First-principles data

* RuTcVNb (space group F-43m): PBEsol net moment 0.00 μB/atom
* VBiO4 (space group P2_1/c): r2SCAN net moment 0.00 μB/atom